Simulation summary

r²SCAN predicts that CaSc<sub>4</sub>Rh<sub>5</sub> [P4/mmm] has a magnetization M of 0.00 Bohr magnetons per atom.